LDA run on delta-titanium mononitride finished: density of states within about 0.2 eV of the Fermi level = 0.391 states/eV per atom, mean Fermi velocity = 7.457 10⁵ m/s